First-principles data

At the HSE06+D3(BJ) level, zirconium telluride (ZrTe2) (space group No. 166) (+1.2% [11-20] uniaxial strain) shows a density of states within about 0.2 eV of the Fermi energy of 0.192 states/eV per atom, an average band velocity magnitude at E_F of 5.789 10⁵ m/s, a strain energy of 0.907 meV atom⁻¹ and a uniaxial normal stress (compression negative) of 0.922 GPa.
At the LAK level, calcium gold copper phosphide (Ca2AuCuP2) (space group No. 187) ((10-10) biaxial strain, ε = -0.5%) shows a density of states within about 0.2 eV of the Fermi energy of 0.144 states/eV per atom.
At the r2SCAN level, niobium titanium nitride (NbTiN) (space group No. 157) shows a density of states within about 0.2 eV of the Fermi energy of 0.402 states/eV per atom.
At the MS-B86bl level, calcium copper phosphide (CaCu4P2) (space group No. 166) ((0001) biaxial strain, ε = +1%) shows a density of states within about 0.2 eV of the Fermi energy of 0.190 states/eV per atom.
According to HISS, hafnium ruthenium titanium silicide (HfRuTiSi2) (space group No. 119) (cell parameters taken from HfRuNiSi2) has a density of states within about 0.2 eV of the Fermi energy of 0.397 states/eV per atom.
According to HSE06, intermetallic AuZn5 (space group No. 189) (under 10 GPa) has a density of states within about 0.2 eV of the Fermi energy of 0.130 states/eV per atom.
According to PBEsol, In4AsP3 (space group Pm-3m) has a density of states within about 0.2 eV of the Fermi energy of 0.577 states/eV per atom.
According to WC, intermetallic TiCrNiAl (space group No. 216) (+2.4% [001] uniaxial strain) has a density of states within about 0.2 eV of the Fermi energy of 1.723 states/eV per atom, an average band velocity magnitude at E_F of 1.322 10⁵ m/s, a spin polarization near E_F of -61.37 % and a maximum spin magnetic moment on a single atom of 1.484 Bohr magnetons.
At the MS-PBEl level, tungsten gallium carbide (W2GaC) (space group No. 194) (under 3 GPa) shows a density of states within about 0.2 eV of the Fermi energy of 0.513 states/eV per atom.
According to HISS, intermetallic NbCu2Al (space group No. 194) has a density of states within about 0.2 eV of the Fermi energy of 0.206 states/eV per atom.
At the WC level, TaGe (space group I41/amd) shows a density of states within about 0.2 eV of the Fermi energy of 0.795 states/eV per atom and an average band velocity magnitude at E_F of 4.375 10⁵ m/s.
At the r2SCAN level, θ-TaN (space group No. 187) ((10-10) biaxial strain, ε = +1.5%) shows a density of states within about 0.2 eV of the Fermi energy of 0.025 states/eV per atom, a strain energy of 11.94 meV atom⁻¹ and an average in-plane stress (tensile positive) of 11.68 GPa.
At the PBEsol level, D022 VAl3 (space group I4/mmm) shows a density of states within about 0.2 eV of the Fermi energy of 0.251 states/eV per atom and an average band velocity magnitude at E_F of 2.009 10⁵ m/s.
According to mBEEF, HfPd5 (space group Cmmm) has a density of states within about 0.2 eV of the Fermi energy of 0.425 states/eV per atom.
According to HSE06, Ca2MgCo2 (space group Immm) has a density of states within about 0.2 eV of the Fermi energy of 0.478 states/eV per atom, a spin polarization near E_F of -18.76 % and a maximum spin magnetic moment on a single atom of 1.977 Bohr magnetons.
According to HSE06, hcp In (initial space group Cmcm) has a density of states within about 0.2 eV of the Fermi energy of 0.394 states/eV per atom and an average band velocity magnitude at E_F of 15.47 10⁵ m/s.